Calculated properties

| compound | space group | case | theory | remark | result | measured |
|---|---|---|---|---|---|---|
| AlPtSr | P213 | - | LAK | - | electronic density of states near the Fermi level (within about 0.4 eV) 0.472 states/eV per atom | - |
| Au4In3Sb2Sn3 | R3m | -0.5% biaxial strain in the (0001) plane | DFT (r2SCAN) | - | electronic density of states near the Fermi level (within about 0.4 eV) 0.407 states/eV per atom; ΔE vs. the undeformed cell 0.180 meV/atom; mean in-plane stress σ∥ (positive = tensile) -0.255 GPa | - |
| Ag6Ta7 | R-3m | - | DFT (PBEsol) | - | electronic density of states near the Fermi level (within about 0.4 eV) 0.822 states/eV per atom | - |
| Se8VW3 | Pmm2 | -1.5% biaxial strain in the (010) plane | rev-vdW-DF2 | - | electronic density of states near the Fermi level (within about 0.4 eV) 0.362 states/eV per atom; ΔE vs. the undeformed cell 6.384 meV/atom; mean in-plane stress σ∥ (positive = tensile) -3.414 GPa | - |
| S7TaTeW3 | P3m1 | - | r2SCAN+D3(BJ) | - | electronic density of states near the Fermi level (within about 0.4 eV) 0.201 states/eV per atom | - |
| PdAu6Al | P4/mmm | - | DFT (r2SCAN) | - | electronic density of states near the Fermi level (within about 0.4 eV) 0.316 states/eV per atom | - |
| Cu4In2ScTi | I4mm | - | optPBE-vdW | - | electronic density of states near the Fermi level (within about 0.4 eV) 0.683 states/eV per atom | - |
| ReB2 | P63/mmc | - | LDA (VWN) | - | electronic density of states near the Fermi level (within about 0.4 eV) 0.369 states/eV per atom | - |
| Co8CrTiW2 | P3m1 | - | DFT (PBEsol) | - | electronic density of states near the Fermi level (within about 0.4 eV) 1.442 states/eV per atom; spin polarisation of the electronic states near the Fermi level -5.67 %; largest local spin magnetic moment μ_spin 1.954 Bohr magnetons | - |
| Sc9Al3N2 | P-3m1 | - | hybrid DFT (HSE06) | doubtful: the average over energy may be far from the value at the Fermi level itself, and can even change the other way | electronic density of states near the Fermi level (within about 0.4 eV) 0.643 states/eV per atom | - |
| CrPt3 | I4/mmm | spins parallel | TM | - | electronic density of states near the Fermi level (within about 0.4 eV) 1.006 states/eV per atom; spin polarisation of the electronic states near the Fermi level 40.12 %; largest local spin magnetic moment μ_spin 2.331 Bohr magnetons | CrPt3 (Pm-3m): ordered moment 2.22 μB (for Cr, 300 K, ordered alloy) |
| AlNi12Sb3 | P4/mmm | - | MS-PBEl | - | electronic density of states near the Fermi level (within about 0.4 eV) 0.706 states/eV per atom | - |
| Mg2Pt9Ru | P4/mmm | - | MS-B86bl | - | electronic density of states near the Fermi level (within about 0.4 eV) 0.901 states/eV per atom | - |
| IrNb2O8Ru | Imm2 | +1% biaxial strain in the (001) plane | DFT (PBEsol) | - | electronic density of states near the Fermi level (within about 0.4 eV) 0.310 states/eV per atom; spin polarisation of the electronic states near the Fermi level -20.05 %; largest local spin magnetic moment μ_spin 0.541 Bohr magnetons; ΔE vs. the undeformed cell 2.564 meV/atom; mean in-plane stress σ∥ (positive = tensile) 4.011 GPa | - |
| CoCu6Al7 | P2/m | +1.5% biaxial strain in the (001) plane, other dimensions held | DFT (r2SCAN) | doubtful: the k-mesh, or the interpolation on it, may be too coarse | electronic density of states near the Fermi level (within about 0.4 eV) 0.251 states/eV per atom | - |
| Ta5Fe | Cmmm | no spin | r2SCAN-L | - | electronic density of states near the Fermi level (within about 0.4 eV) 0.951 states/eV per atom | - |